Simulation summary

Task: estimate the GGA-PBEsol result for tetragonal Sc2Ir3PdSi4 (P-4m2, #115).
Answer: E_form -0.95 eV atom⁻¹